Calculations on Cs2RuBr6 [Fm-3m] with PBEsol yield a lowest optical phonon at the zone centre (negative if imaginary) of 43.94 cm⁻¹. With rVV10, we obtain for Te4As3PSe2 [Cm] a shear modulus (Hill average) of 20.44 GPa, a Young's modulus (Hill average) of 50.30 GPa, a highest zone-centre vibration of the computed cell of 247.3 cm⁻¹ and a Poisson's ratio (Hill average) of 0.231. Calculations on Sc2Te2Se [Cc] (+3% shear strain between [010] and [001]) with GW (G0W0@HSE06) yield a calculated smallest direct gap of 1.749 eV. With PBEsol, we obtain for Ta2Pd [Fmmm] a volume of 16.4 Å³ per atom. With PBEsol, we obtain for Na2Pt2P2SO7 [Cm] a calculated band gap of 1.95 eV. With HSE06+D3(BJ), we obtain for La2TeSeS [P2/m] a formation energy of -2.02 eV per atom. Calculations on Cs2SnZn2Te4 [C2/m] with SCAN+rVV10 (remark: doubtful: it includes the strain energy of another functional's geometry) yield a formation energy of -0.69 eV per atom. Calculations on Ga4CN2O [I-42m] with HSE06 yield a calculated smallest direct gap of 2.854 eV. With rSCAN, we obtain for K2Li2ZrTe4 [C222] (remark: doubtful: it includes the strain energy of another functional's geometry) a formation energy of -1.18 eV per atom. With PBEsol, we obtain for Fr2K2OI2 [I4/mmm] an elastic constant C33 of 18.29 GPa, an elastic constant C44 of 0.78 GPa and a Poisson's ratio (Hill average) of 0.340. Calculations on Mo8Al3B [P422] with MACE-MPA-0 (machine-learned potential) yield a lowest optical phonon at the zone centre (negative if imaginary) of 94.68 cm⁻¹. With HSE06, we obtain for Mg2Zn2SSe3 [P3m1] (-1% uniaxial strain along [11-20]) a calculated band gap of 2.67 eV.